Computed values

Pd5HfP [P4/mmm] was studied in r2SCAN, where its 450 nm reflectance equals 50 %, its 550 nm reflectance equals 59 %, its 633 nm reflectance equals 56 % and its 650 nm reflectance equals 56 %.
Pt2NbTa5 [P-4m2] was studied in r2SCAN, where its 450 nm reflectance equals 67 %, its 550 nm reflectance equals 62 %, its 633 nm reflectance equals 62 % and its 650 nm reflectance equals 62 %.
Pt2Te2Se [R-3m] was studied in r²SCAN+rVV10, where its 450 nm reflectance equals 53 %, its 550 nm reflectance equals 61 %, its 633 nm reflectance equals 65 % and its 650 nm reflectance equals 65 %.
Within r2SCAN, ZnMo2Ti3 [Cmmm] is found to have a 450 nm reflectance of 55 %, a 550 nm reflectance of 58 %, a 633 nm reflectance of 56 % and a 650 nm reflectance of 55 %.
SnErLi [P63mc] was studied in r2SCAN, where its 450 nm reflectance equals 40 %, its 550 nm reflectance equals 50 %, its 633 nm reflectance equals 55 % and its 650 nm reflectance equals 54 %.
Cu4Pd2Ca2P5 [I4/mmm] was studied in r2SCAN, where its 450 nm reflectance equals 40 %, its 550 nm reflectance equals 38 %, its 633 nm reflectance equals 33 % and its 650 nm reflectance equals 32 %.
Cu2Ca3 [Cmc21] was studied in r²SCAN+rVV10, where its 450 nm reflectance equals 59 %, its 550 nm reflectance equals 69 %, its 633 nm reflectance equals 74 % and its 650 nm reflectance equals 75 %.
Within r2SCAN, GaZnRh3Ca [P-6m2] is found to have a 450 nm reflectance of 56 %, a 550 nm reflectance of 64 %, a 633 nm reflectance of 69 % and a 650 nm reflectance of 69 %.
Ti3PdSe6 [R-3] was studied in r2SCAN, where its 450 nm reflectance equals 39 %, its 550 nm reflectance equals 35 %, its 633 nm reflectance equals 43 % and its 650 nm reflectance equals 45 %.
Within r2SCAN, PtIr2B2 [I4/mmm] is found to have a 450 nm reflectance of 53 %, a 550 nm reflectance of 63 %, a 633 nm reflectance of 68 % and a 650 nm reflectance of 69 %.
CuAsS [R-3m] was studied in r²SCAN+rVV10, where its 450 nm reflectance equals 25 %, its 550 nm reflectance equals 20 %, its 633 nm reflectance equals 17 % and its 650 nm reflectance equals 19 %.
Within r2SCAN, Ga2Ir2Y [P4/nmm] is found to have a 450 nm reflectance of 55 %, a 550 nm reflectance of 55 %, a 633 nm reflectance of 56 % and a 650 nm reflectance of 57 %.